27R-silicon carbide, -0.8% biaxial strain in the (0001) plane by GFN1-xTB (tight binding) -> energy relative to the unstrained cell 2.251 meV/atom, mean in-plane stress, positive in tension -4.037 GPa
CaO (quicklime), -3% biaxial strain in the (111) plane by AM05 -> energy relative to the unstrained cell 19.54 meV/atom, mean in-plane stress, positive in tension -7.985 GPa
wurtzite zinc sulphide (space group P6₃mc), +1% biaxial strain in the (10-10) plane by CHGNet 0.3.0+D3(BJ) (machine-learned potential) -> energy relative to the unstrained cell 1.285 meV/atom, mean in-plane stress, positive in tension 0.996 GPa
gray selenium, +3.38% shear strain between [0001] and [1-100] by DFT-LDA (remark: doubtful: it relaxed to a cell whose proportions differ from the given one's by over 8%) -> energy relative to the unstrained cell 4.175 meV/atom, shear stress 1.798 GPa
AlCu (space group P6/mmm), +2.4% uniaxial strain along [1-100], other dimensions held by DFT (PBEsol) (remark: doubtful) -> energy relative to the unstrained cell 4.885 meV/atom
InGaPSb (space group Pmm2), +3% biaxial strain in the (100) plane, other dimensions held by MS0 -> energy relative to the unstrained cell 23.58 meV/atom, mean in-plane stress, positive in tension 4.079 GPa
zinc-blende SiGe, +2.25% uniaxial strain along [110], other dimensions held by mBEEF -> energy relative to the unstrained cell 4.948 meV/atom, uniaxial stress, positive in tension 3.720 GPa
Zn₃SSeTe (space group Cm), +1.12% shear strain between [001] and [010] by DFT-LDA -> energy relative to the unstrained cell 0.367 meV/atom, shear stress 0.471 GPa
BeZnTe2 (space group P-4m2), +0.75% uniaxial strain along [001] by r2SCAN meta-GGA -> energy relative to the unstrained cell 0.256 meV/atom, uniaxial stress, positive in tension 0.445 GPa
In₂GaTe₂Se (space group P3̄m1), +3% biaxial strain in the (11-20) plane by SevenNet-0 (machine-learned potential) -> energy relative to the unstrained cell 4.804 meV/atom, mean in-plane stress, positive in tension 0.830 GPa
Si5C3Ge2 (space group I-4m2), -0.8% biaxial strain in the (001) plane by DFT (PBEsol) (remark: doubtful) -> energy relative to the unstrained cell 0.759 meV/atom
Ge3Si7 (space group R3m), +1.5% biaxial strain in the (0001) plane by DFT (PBEsol) -> energy relative to the unstrained cell 5.788 meV/atom, mean in-plane stress, positive in tension 2.905 GPa
stannite Cu₂CdSiTe₄, +1.5% biaxial strain in the (001) plane, other dimensions held by DFT (PBEsol) -> energy relative to the unstrained cell 4.551 meV/atom, mean in-plane stress, positive in tension 1.722 GPa
γ′-Ni3Al (space group Pm-3m), +1.6% biaxial strain in the (001) plane by DFT-LDA (remark: doubtful) -> energy relative to the unstrained cell 3.256 meV/atom, mean in-plane stress, positive in tension 2.859 GPa
delafossite cuprous aluminate (space group R3̄m), +1% biaxial strain in the (10-10) plane by r2SCAN-L -> energy relative to the unstrained cell 2.755 meV/atom, mean in-plane stress, positive in tension 4.654 GPa
Sc₃In₂GaN₆ (space group P3m1), +3.38% shear strain between [1-100] and [0001] by r2SCAN meta-GGA -> energy relative to the unstrained cell 2.747 meV/atom, shear stress 1.818 GPa
InGaPAs (space group Pmm2), -3.6% uniaxial strain along [001], other dimensions held by DFT-LDA -> energy relative to the unstrained cell 10.80 meV/atom, uniaxial stress, positive in tension -4.096 GPa
hcp Al (space group P63/mmc), +3.6% shear strain between [1-100] and [0001] by r2SCAN-L (remark: doubtful) -> energy relative to the unstrained cell 2.483 meV/atom
MgPtPd₂ (space group P4/mmm), -2% biaxial strain in the (001) plane by DFT-LDA (remark: doubtful) -> energy relative to the unstrained cell 6.133 meV/atom
Li₆S₂Se (space group I4/mmm), +1.5% biaxial strain in the (001) plane by optB88-vdW -> energy relative to the unstrained cell 1.777 meV/atom, mean in-plane stress, positive in tension 1.282 GPa
PbS₂ (lead(IV) sulfide) (space group I4/mcm), +1.2% uniaxial strain along [100] by r2SCAN meta-GGA -> energy relative to the unstrained cell 0.388 meV/atom, uniaxial stress, positive in tension 0.436 GPa
SnNb₂O₆ (tin niobate) (space group C2/c), -4.5% biaxial strain in the (001) plane by CHGNet 0.3.0 (machine-learned potential) -> energy relative to the unstrained cell 22.48 meV/atom, mean in-plane stress, positive in tension -6.138 GPa
La₄N₂S₃ (space group C2/c), -3% uniaxial strain along [010] by r2SCAN meta-GGA -> energy relative to the unstrained cell 7.471 meV/atom, uniaxial stress, positive in tension -3.217 GPa
ZnTiN₂ (zinc titanium nitride) (space group I4̄2d), +3.38% shear strain between [001] and [100] by r2SCAN meta-GGA -> energy relative to the unstrained cell 3.743 meV/atom, shear stress 2.972 GPa